First-principles data

According to HSE06 on r2SCAN geometries, an O atom (bonded to 3 Ga; 2.95 Å from the defect) at an O vacancy holding two H (charge 0; as two H on metals; the missing O was bonded to 2 In and 2 Ga; nearest metals Ga at 2.0 Å, Ga at 2.0 Å, In at 2.6 Å, In at 2.6 Å and Ga at 3.5 Å) in In-Ga-O in the amorphous phase (In:Ga at. ratio 2:1) (remark: such values missed their lab check; a learned potential made the glass) has a ¹⁷O quadrupolar coupling constant C_Q of 7.35 MHz. According to r2SCAN, an O atom (bonded to 2 Ga and 1 Zn; 2.80 Å from the defect) at interstitial H (charge -1; as H on metal; nearest metals Zn at 1.7 Å, Zn at 1.8 Å, Zn at 1.9 Å, Zn at 2.6 Å and Zn at 3.3 Å) in Ga-Zn-O in the amorphous phase (Ga:Zn at. ratio 1:2) (remark: such values missed their lab check; a learned potential made the glass; usually not the lowest form at this charge) has a ¹⁷O quadrupolar coupling constant C_Q of 4.77 MHz and a η<sub>Q</sub> of 0.25. At the r2SCAN level, an O atom (bonded to 2 In and 2 Ga; 3.21 Å from the defect) at an O vacancy holding one H (charge +1; as H on metal; the missing O was bonded to 3 Ga; nearest metals Ga at 1.7 Å, Ga at 1.9 Å, Ga at 2.2 Å, In at 3.2 Å and Ga at 3.7 Å) in In-Ga-O in the amorphous phase (In:Ga at. ratio 1:2) (remark: such values missed their lab check; a learned potential made the glass; includes a lasting rearrangement of the glass) shows a ¹⁷O quadrupolar coupling constant C_Q of -2.93 MHz and a η<sub>Q</sub> of 0.62. According to r2SCAN with semicore states, an O atom (bonded to 2 In and 3 Zn at 2.14 to 2.35 Å) in In-Zn-O in the amorphous phase (In:Zn at. ratio 1:1) (defect-free, quenched sample 5) (remark: such values missed their lab check; a learned potential made the glass) has a ¹⁷O quadrupolar coupling constant C_Q of 1.78 MHz. According to r2SCAN, an O atom (neighbours Zn at 1.97 Å (which has 4 O), In at 2.15 Å (5 O), In at 2.18 Å (3 O), Zn at 2.27 Å (5 O); 3.51 Å from the defect) at an O vacancy holding one H (charge -1; as H on metal; the missing O was bonded to 1 In, 1 Ga and 1 Zn; nearest metals Ga at 1.6 Å, In at 1.9 Å, Zn at 1.9 Å, Ga at 3.2 Å and In at 3.5 Å) in InGaZnO<sub>4</sub> quenched into the amorphous state at 3 K ps⁻¹ (remark: such values missed their lab check; a learned potential made the glass; metals trap two of the electrons, and in HSE06 such forms are almost never as stable as charge +1; includes a lasting rearrangement of the glass) has a ¹⁷O quadrupolar coupling constant C_Q of 3.49 MHz and a η<sub>Q</sub> of 0.28. At the HSE06 on r2SCAN geometries level, an O atom (bonded to 4 Ga; 2.74 Å from the defect) at an O vacancy with one H 3.9 Å away (charge +1; as H on metal; the missing O was bonded to 3 Ga; the metals nearest to the vacant site are Ga at 1.8 Å, Ga at 2.1 Å, Ga at 2.4 Å, Ga at 2.9 Å and Ga at 3.2 Å) in amorphous Ga-Zn oxide (Ga:Zn = 5:1) (remark: such values missed their lab check; a learned potential made the glass) shows a ¹⁷O quadrupolar coupling constant C_Q of -2.61 MHz. According to LAK on r2SCAN geometries, an O atom (bonded to 2 In and 1 Ga at 1.83 to 2.16 Å) in In-Ga-O in the amorphous phase (In:Ga at. ratio 1:1) (defect-free, quenched sample 5) (remark: such values missed their lab check; a learned potential made the glass; the sign means little, as η is near 1) has a ¹⁷O quadrupolar coupling constant C_Q of 3.40 MHz. According to r2SCAN, an O atom (bonded to 1 Ga and 2 Zn; 3.05 Å from the defect) at interstitial H (charge +1; as a hydroxyl; nearest metals Zn at 2.4 Å, Zn at 2.4 Å, Zn at 2.5 Å, Ga at 2.6 Å and Zn at 2.6 Å) in amorphous oxide with a metal composition of In:Ga:Zn = 1:3:6 (remark: such values missed their lab check; a learned potential made the glass) has a ¹⁷O quadrupolar coupling constant C_Q of 5.57 MHz and a η<sub>Q</sub> of 0.45.